Crystal & Space group & Case & Method & Remark & Result \\
\hline
ZrC & Fm3̄m & vacancy-assisted Sn migration, C-site substitutional–vacancy pair, vacancy also on the C site & r²SCAN & this method missed its lab check & Ea for diffusion at constant cv 3.00 eV \\
anatase TiO₂ co-doped with 1 Ga and 1 Sb on Ti sites per 16 formula units & - & lowest in energy of the configurations tested, no applied stress, space group Pm & PBEsol & not checked against measurements & minimum Γ-point optical phonon wavenumber (48-atom cell, without LO/TO splitting) 65 cm⁻¹; highest optic-mode wavenumber at the Brillouin-zone centre (cell of 48 atoms, LO–TO splitting omitted) 822 cm⁻¹ \\
silicon-rich amorphous SiN:H containing 13 at.% hydrogen (modeled as Si₅₂N₅₆H₁₆) & - & reaction Si-H + HCl → Si-Cl + H2 of one molecule with one Si-H bond, at one 1.5 Å bond picked for a low transition state and for a low product, with the attacked Si bonded to 1 H, 2 N and 1 Si, and the leaving H to 1 Si & transition-state theory on r²SCAN+rVV10 & not checked against measurements; the glass is a bond-switching model; may be several orders of magnitude too high; no tunnelling or back reaction & log10(k/s⁻¹) at 25 °C, with the molecule already next to the bond 4.2; log10 of the reaction rate per bond in s⁻¹ at 25 °C, in equilibrium with the gas at 1 bar 3.0 \\
A-La₂O₃ & - & F–Sr complex (FO–SrLa), charge-state-specific ground-state geometry & DD-r²SCAN & the pair may not be bound; not checked against measurements & relaxation volume ΔV_rel of the -2 charge state, Fermi energy at the valence band edge 6.1 Å3; relaxation volume in charge state -2 with the Fermi level at the conduction band minimum 5.2 Å3; linear strain dependence of the formation energy under in-plane biaxial tension on (001), defect charge -2, Fermi level pinned at the valence band edge -150 meV/%; minimum ∂E_form/∂ε over orientations, uniaxial tension along [100] with lateral relaxation, charge state -2, Fermi level at Ev -32 meV/%; maximum strain derivative of the defect formation energy over orientations, uniaxial tension along [100], charge state -2, Fermi level at the VBM -27 meV/% \\
gaseous AlH3(NCMe) & - & name: (acetonitrile)trihydridoaluminium & binary-encounter-Bethe (BEB) theory on G0W0 levels//ωB97X-D3(BJ) & not checked against measurements & total electron-impact ionization cross section at 70 eV 10.9 Å²; total electron-impact ionization cross section at 100 eV 10.3 Å²; total electron-impact ionization cross section at 200 eV 7.91 Å²; total electron-impact ionization cross section at 500 eV 4.53 Å²; total electron-impact ionization cross section at 1000 eV 2.72 Å² \\
α-cristobalite SiO₂(101) with OSiMe3 and OH coverages of 2.4 and 2.4 nm⁻² & - & N atom (in a molecule with no bond to the surface; bonded to 2 H and C; accepting an H bond from O, donating 2 H bonds to O) of intact adsorbed (3-aminopropyl)triethoxysilane, areal coverage of 0.61 per square nanometer & HSE06 ΔSCF on r²SCAN+rVV10 geometries & not checked against measurements; one of several forms of this termination & core-level N 1s binding-energy shift (relative to N bonded to 2 H and C in gaseous APTES) -0.61 eV \\
added Hf atom in a-Cu₅₀Zr₅₀ & - & relaxation started from the biggest holes in the network, averaged over sites & r²SCAN & not checked against measurements; a learned potential made the glass; other atoms move most in some hops & E_sol at the saddle point of the easiest hop, referenced to bulk Hf 1.82 eV \\
Zr(NEtMe)4 adsorbed on bare InP(110) & - & coverage 0.51 × 10¹⁴ cm⁻², molecular state & rev-vdW-DF2//r²SCAN+rVV10 & the same calculation in r2SCAN+rVV10 missed its lab check & ΔE_ads (negative means binding) -1.70 eV \\
monoclinic HfO₂ & P2₁/c & Nb–Y complex (NbHf–YHf), charge -1, spin 1/2, about C1 symmetry, nucleus: Y with 7 O at 2.17 to 2.36 Å, part of the defect, 3.3 Å from the atom with the most spin & HSE06 & hardly checked against measurements for such a metal; the isotropic part lacks core polarization & yttrium-89 principal hyperfine coupling closest to zero -1.39 MHz; intermediate-magnitude principal value of the ⁸⁹Y hyperfine tensor -1.50 MHz; yttrium-89 principal hyperfine coupling of greatest magnitude -1.95 MHz \\
α-Al₂O₃ & R3̄c & Ir replacing Al (IrAl), charge -1, spin 1/2, about C1 symmetry, nucleus: O with 4 Al at 1.85 to 2.01 Å, 4.75 Å from the atom with the most spin & r²SCAN on HSE06 geometries & - & ¹⁷O quadrupolar coupling constant CQ 3.20 MHz; atomic spin population (Voronoi partitioning) 0.007 electrons \\
baddeleyite (ZrO₂) & - & Mg–vacancy complex (MgZr–VO), charge +1, spin 1/2, on the O site with 3 Zr at a mean 2.09 Å, about C1 symmetry, nucleus: O with 1 Mg at 2.19 Å and 2 Zr at 2.21 to 2.31 Å, with the most spin & r²SCAN on HSE06 geometries & this charge is never the stable one & ¹⁷O quadrupolar coupling constant CQ -13.0 MHz; atomic spin population (Voronoi partitioning) 0.768 electrons \\
the gas-phase ligand exchange WH2Cp2 + TiCl4 → WHCp2Cl + TiHCl3 & - & - & r²SCAN-D4//ωB97X-D3(BJ) & not checked against measurements; the saddle lies below the separated products & ΔH‡ (298 K, singlet path, vs. separated reactants) 89.8 kJ/mol \\
4H-SiC & - & complex formed by As replacing Si and vanadium replacing Si, 4H polytype, charge 0, spin 1, on the hexagonal site of Si and the quasi-cubic site of Si, about Cs symmetry, nucleus: Si with 4 C at 1.84 to 1.90 Å, 3.1 Å from the atom with the most spin, mean of 2 alike & DD-PBE0 on HSE06 geometries & - & atomic spin population (Voronoi partitioning) 0.009 electrons \\
Al₃Sc & Pm3̄m & randomly distributed Mo_Sc substitutional defects, 12.0 defects per 100 lattice sites, i.e. 48% of the Sc sublattice & PBEsol & - & N(EF) 0.51 states/(eV atom) \\
bare zinc-blende ZnS(110) & - & etch step CHF3(g) → CHF2 (on 1 S) + F (on 1 Zn) (CHF3 breaking its C-F bond), 1.22 nm² cell & rev-vdW-DF2//r²SCAN+rVV10 & not checked against measurements & pre-reaction adsorption energy, negative for a bound state -0.24 eV; ΔE_rxn (separated reactants → product) 0.34 eV \\
reaction RuCl2(CO)3* + H* → RuCl(CO)3* + HCl* on Ru/Si-terminated CsCl-type RuSi(110) precovered with 10.3 H per nm² & - & supercell area of 0.97 nm² & optB88-vdW//rev-vdW-DF2 & the same calculation in rev-vdW-DF2 missed its lab check on clean surfaces' barriers; the clean surface was searched harder than the layer & coverage-induced shift of the transition-state energy from its clean-surface value, both relative to the gas phase 1.60 eV \\
product complex of the gas-phase abstraction MoHCp(CO)3 + O → MoCp(CO)3 + OH & - & in the S = 1 spin state & ωB97X-D3(BJ) & - & ΔS(298 K, 1 bar) relative to separated reactants -92.8 J/(mol K); length of the extra molybdenum-oxygen bond connecting the two reaction partners 1.99 Å; Mayer bond order (MBO) of the additional Mo–O bond linking the reactants 0.97; Hirshfeld charge of the first reactant fragment 0.41 e; integrated spin density on the atoms of reactant 1 1.83 \\
thermal ALD of MoSi₂ by sequential MoF₅, then SiHCl₃, then H₂ exposures on Mo/Si-terminated tetragonal-phase MoSi₂(110) & - & doses: 10 Pa for 2 s then 100 Pa for 10 s then 100 Pa for 10 s, with 5 s purges & a mean-field microkinetic model on r²SCAN+rVV10//rev-vdW-DF2 (worse than guessing on published processes) & this model missed its lab check; growth from the precursor alone may be false; some by-products' volatility is assumed; self-limited growth & net growth per cycle (GPC) of Mo at 100 °C 0.42 atoms/nm²; net growth per cycle (GPC) of Si at 100 °C 0.84 atoms/nm² \\
transition state of the gas-phase ligand exchange SiH(N(CH3)2)3 + Zn(C2H5)2 → SiH(CH2CH3)(N(CH3)2)2 + Zn(N(CH3)2)(C2H5) & - & reaction path with spin multiplicity 1 & ωB97X-D3(BJ) & - & d(Zn–N) of the forming bond 2.15 Å; Mayer bond order of the developing zinc–nitrogen bond 0.33 \\
Mo(N(CH3)2)4 adsorbed on Mo(110) precovered with 5.7 CH3 per nm² & - & supercell area of 1.75 nm² & rev-vdW-DF2 & this method missed its lab check on clean surfaces & binding energy to the surface (negative if bound) -0.63 eV \\
a-InGaZnO₄ functionalized with OH at 6.9 groups/nm² & - & C atom (in C2H5Ga; bonded to 2 H, C and Ga) of the adsorbed product of the step O-H* + O-GaEt2* → (O)2GaEt* + C2H6 (earlier: GaEt3 binds at O-H and loses Et as C2H6), areal coverage of 0.86 per square nanometer & r²SCAN ΔSCF on r²SCAN+rVV10 geometries & its lab check passed, but had no case like this; one small patch, and a learned potential made the glass; the surface is metastable, as it has a lower form; the product may have lower forms & C 1s core ionization energy (relative to the vacuum level of the surface with no adsorbate, calibrated using one experimental peak) 288.74 eV \\
the gas-phase dissociation ScCp2H → ScCp2 + H & - & - & B2GP-PLYP-D3(BJ)//ωB97X-D3(BJ) & not checked against measurements & BDE(0 K) 2.92 eV \\
anatase TiO₂ & I4₁/amd & N replacing O (NO), total magnetic moment 0 μB for q = +1 and 1 μB for q = 0, metastable configuration at q = +1 & HISS & one charge is never the lowest (negative U); a lower electronic state was found & generalized coordinate change ΔQ, charge states +1/0 1.82 amu^½ Å; maximum atomic displacement between charge states +1 and 0 0.18 Å \\
amorphous In-Ga-Zn oxide (In:Ga:Zn = 1:3:6) & - & Ga atom (bonded to 4 O; 3.96 Å from the defect) at an O vacancy holding one H (charge +1; as H on metal; the missing O was bonded to 4 Zn; nearest metals Zn at 2.0 Å, Zn at 2.0 Å, Zn at 2.9 Å, Zn at 2.9 Å and Zn at 3.3 Å) & r²SCAN & such values missed their lab check; a learned potential made the glass; the sign means little, as η is near 1 & ⁷¹Ga quadrupole coupling constant (C_Q) 9.9 MHz; EFG tensor asymmetry 0.90 \\
gas-phase reaction IrBr4 → IrBr3 + Br & - & - & a collision-limit estimate on CCSD(T)//PBE0-D3(BJ) & not checked against measurements; a ground state's spin is unsure; the program warned about an electronic state & log10 of the upper limit to the high-pressure-limit rate constant (s⁻¹) at 200 °C -2.6; log10 of the upper limit to the high-pressure-limit rate constant (s⁻¹) at 300 °C 0.7; log10 of the upper limit to the high-pressure-limit rate constant (s⁻¹) at 400 °C 3.1 \\
interstitial H near the interface of nitrided SiO2 on Si(110) & - & d = 5.1 Å from interface 2 into the a-SiO₂, q = +1: bonded to 1 O, q = -1: bonded to 1 Si, Fermi level at the valence-band maximum of Si, relative to H₂ molecules & HISS & one site in one model; not checked against measurements & E^f (q = 0) 2.29 eV \\
initially bare TiN(100), then modified (added H: 11.2 per nm²) & - & recoil ejection of NH3 from the surface, kick along the outward normal to the group NH3 as a whole, which has 1 N-Ti bond to the surface and whose N lies 0.49 Å below the highest atom, 0.71 nm² cell at 0 K & r²SCAN & - & nitrogen–titanium bond length to the surface before the kick 2.26 Å; mean N-H bond length within the group before the kick 1.03 Å; sum of Bader charges over the group's atoms prior to recoil 0.00 e; initial Bader charge of the N recoil atom -1.34 e; average Bader charge on the bonded Ti neighbours prior to recoil 1.73 e \\
amorphous Ga-Zn mixed oxide with a molar Ga-to-Zn ratio of 1:1 & - & O atom (bonded to 1 Ga and 2 Zn; 2.89 Å from the defect) at an O vacancy (charge 0; the missing O was bonded to 2 Ga and 1 Zn; nearest metals Ga at 1.5 Å, Ga at 1.6 Å, Zn at 2.3 Å, Zn at 3.3 Å and Ga at 3.6 Å) & r²SCAN & such values missed their lab check; a learned potential made the glass & NQCC C_Q for ¹⁷O 5.88 MHz; EFG tensor asymmetry 0.52 \\
β-Ga₂O₃ & - & Zn in an interstitial position (Znᵢ), 1×10²⁰ cm⁻³ of defects in the +2 charge state, neglecting phonon-carrier scattering & r²SCAN + T-matrix and Boltzmann transport & this method missed its lab check on dopants that give free carriers; the defect's scattering is probably a little low & average phonon-defect relaxation rate 1/τ at 1.5 THz, force-constant change only 5.7 ns⁻¹; average phonon-defect relaxation rate 1/τ at 2 THz, force-constant change only 31 ns⁻¹; average phonon-defect relaxation rate 1/τ at 3 THz, force-constant change only 160 ns⁻¹; average phonon-defect relaxation rate 1/τ at 4 THz, force-constant change only 140 ns⁻¹; average phonon-defect relaxation rate 1/τ at 6 THz, force-constant change only 160 ns⁻¹ \\
Rh(acac)(CO)₂(a) → Rh(CH₃C(O)CHC(CH₂)O)(CO)₂(a) + H(a) over Rh(211) with 7.3 nm⁻² of preadsorbed CO & - & 1.78 nm² cell, acac: acetylacetonate & rev-vdW-DF2 & the barrier may be too high, as the path starts above the reactants' lowest state & dTS(C-H), breaking bond 1.50 Å; transition-state imaginary-mode wavenumber with immobile slab atoms, sign dropped 663 cm⁻¹; net adsorbate charge at the transition state from Bader analysis -0.18 e; ZPE(TS) − ZPE(reactant state) -0.12 eV \\
amorphous InGaZnO_x (In/Ga/Zn molar ratio 10/1/1) & - & In atom (bonded to 5 O; 3.16 Å from the defect) at an O vacancy (charge +2; the missing O was bonded to 3 In; nearest metals In at 1.8 Å, In at 2.4 Å, In at 2.5 Å, In at 3.2 Å and In at 3.3 Å) & LAK on r²SCAN geometries & such values missed their lab check, which had only other elements; a learned potential made the glass & ¹¹⁵In NQCC (C_Q) 286 MHz \\
amorphous In-Zn mixed oxide with a molar In-to-Zn ratio of 5:1 & - & Zn atom (bonded to 4 O; 3.56 Å from the defect) at an O vacancy holding one H (charge +1; as H on metal; the missing O was bonded to 4 In; nearest metals In at 2.0 Å, In at 2.4 Å, In at 2.4 Å, In at 2.9 Å and In at 3.4 Å) & r²SCAN & not checked against measurements; a learned potential made the glass; without the cell's charged background, about 0.2 eV higher per unit of positive charge; with the core hole its sign may differ & initial-state zinc 1s core-electron binding energy minus its mean value in the film without defects -0.20 eV; initial-state Zn 1s core-level binding energy shift relative to the same atom in the defect-free structure -0.02 eV \\